r²SCAN run on wurtzite-structure AlN containing 8.33 at.% magnesium and 8.33 at.% hafnium relative to total cations, (0001) film, +2% biaxial strain, one Al40Mg4Hf4N48 SQS, single-domain (remark: not checked against measurements) finished: e33 piezoelectric coefficient = 2.37 C/m2, e31 piezoelectric coefficient = -0.54 C/m2, e15 piezoelectric coefficient = -0.15 C/m2, e31,f piezoelectric coefficient of a substrate-clamped film = -1.60 C/m2
r²SCAN+rVV10 run on wurtzite AlN with Zn on 8.33% of the cation sites and Hf on 8.33% of the cation sites, stress-free, one quasi-random Al40Zn4Hf4N48 cell, single domain (remark: not checked against measurements) finished: e33 piezoelectric coefficient = 1.76 C/m2, e31 piezoelectric coefficient = -0.66 C/m2, e15 piezoelectric coefficient = -0.31 C/m2, e31,f piezoelectric coefficient of a substrate-clamped film = -1.30 C/m2
r²SCAN+rVV10 run on wurtzite GaN containing 33.3 at.% erbium relative to total cations, 0 GPa, Ga32Er16N48 quasirandom supercell, single configuration, one polar domain (remark: not checked against measurements) finished: e33 piezoelectric coefficient = 1.80 C/m2, e31 piezoelectric coefficient = -0.63 C/m2, e15 piezoelectric coefficient = -0.33 C/m2, e31,f piezoelectric coefficient of a substrate-clamped film = -1.61 C/m2
r²SCAN+rVV10 run on wurtzite AlN with Mg on 8.33% of the cation sites and Zr on 8.33% of the cation sites, stress-free, one quasi-random Al40Mg4Zr4N48 cell, single domain (remark: not checked against measurements) finished: e33 piezoelectric coefficient = 1.92 C/m2, e31 piezoelectric coefficient = -0.67 C/m2, e15 piezoelectric coefficient = -0.33 C/m2, e31,f piezoelectric coefficient of a substrate-clamped film = -1.40 C/m2
GGA-PBEsol run on Al,F-codoped polar orthorhombic ZrO2 (Pca2₁) with Al on 12.5% of cation sites and F on 6.25% of anion sites, fully relaxed, one Zr28Al4O60F4 special quasirandom structure (SQS), single-domain, x_1 along the long axis and x_3 along P, with P referenced to fluorite (remark: not checked against measurements; the polar phase is strongly distorted; a more distorted form of the stress-free polar phase is lower) finished: e33 piezoelectric coefficient = -2.68 C/m2, e31 piezoelectric coefficient = -3.03 C/m2, e32 piezoelectric coefficient = -2.30 C/m2, e15 piezoelectric coefficient = -0.40 C/m2, e24 piezoelectric coefficient = 0.53 C/m2
r²SCAN run on wurtzite-structure AlN containing 12.5 at.% gallium and 12.5 at.% yttrium relative to total cations, 0 GPa, Al36Ga6Y6N48 quasirandom supercell, single configuration, one polar domain (remark: not checked against measurements) finished: e33 piezoelectric coefficient = 1.60 C/m2, e31 piezoelectric coefficient = -0.64 C/m2, e15 piezoelectric coefficient = -0.37 C/m2, e31,f piezoelectric coefficient of a substrate-clamped film = -1.25 C/m2
r²SCAN+rVV10 run on wurtzite-structure AlN containing 25 at.% beryllium and 25 at.% titanium relative to total cations, 0 GPa, Al24Be12Ti12N48 quasirandom supercell, single configuration, one polar domain (remark: not checked against measurements; linear only in small strains) finished: e33 piezoelectric coefficient = 2.80 C/m2, e31 piezoelectric coefficient = -0.39 C/m2, e15 piezoelectric coefficient = 0.02 C/m2, e31,f piezoelectric coefficient of a substrate-clamped film = -2.07 C/m2
GGA-PBEsol run on wurtzite ZnO with Mg on 50% of the cation sites, (0001) film at +1% biaxial strain, one quasi-random Zn24Mg24O48 cell, single domain (remark: not checked against measurements) finished: e33 piezoelectric coefficient = 1.70 C/m2, e31 piezoelectric coefficient = -0.61 C/m2, e15 piezoelectric coefficient = -0.40 C/m2, e31,f piezoelectric coefficient of a substrate-clamped film = -1.72 C/m2
HSE run on wurtzite AlN with Be on 16.7% of the cation sites and Zr on 16.7% of the cation sites, stress-free, one quasi-random Al32Be8Zr8N48 cell, single domain (remark: not checked against measurements) finished: e33 piezoelectric coefficient = 2.45 C/m2, e31 piezoelectric coefficient = -0.48 C/m2, e15 piezoelectric coefficient = -0.12 C/m2, e31,f piezoelectric coefficient of a substrate-clamped film = -1.66 C/m2
r²SCAN+rVV10 run on wurtzite-structure AlN containing 8.33 at.% magnesium and 8.33 at.% silicon relative to total cations, (0001) film, -1% biaxial strain, one Al40Mg4Si4N48 SQS, single-domain (remark: not checked against measurements) finished: e33 piezoelectric coefficient = 1.31 C/m2, e31 piezoelectric coefficient = -0.65 C/m2, e15 piezoelectric coefficient = -0.39 C/m2, e31,f piezoelectric coefficient of a substrate-clamped film = -1.01 C/m2
r²SCAN+rVV10 run on polar o-ZrO2 with 6.25% of the cations replaced by Ti, ε_biax = +1%, (001) film, one Zr30Ti2O64 SQS, monodomain, axes: 1 long, 3 along P (P = 0 in fluorite) (remark: not checked against measurements) finished: e33 piezoelectric coefficient = -2.24 C/m2, e31 piezoelectric coefficient = -3.17 C/m2, e32 piezoelectric coefficient = -2.47 C/m2, e15 piezoelectric coefficient = -0.54 C/m2, e24 piezoelectric coefficient = 0.64 C/m2
GGA-PBEsol run on polar orthorhombic (Pca21) HfO2 with Sr on 6.25% of the cation sites and compensating vacancies on 3.12% of the O sites, (001) film at 0% biaxial strain, one quasi-random Hf30Sr2O62 cell, single domain, axis 1 the long one and 3 along the polarization as counted from fluorite (remark: not checked against measurements) finished: e33 piezoelectric coefficient = -1.30 C/m2, e31 piezoelectric coefficient = -1.30 C/m2, e32 piezoelectric coefficient = -1.57 C/m2, e15 piezoelectric coefficient = -0.28 C/m2, e24 piezoelectric coefficient = 0.50 C/m2